Crystal, Space group, Case, Theory, Remark, Result
ordered W0.5Mo0.5S2, -, freestanding sheet, HSE06@PBE, -, calculated direct band gap 2.266 eV
EuHfKO6W, "F-43m, no. 216", -, PBE+U, doubtful, density of states within about 0.2 eV of the Fermi energy 0.207 states/eV per atom; spin polarization P close to the Fermi level 0.69 %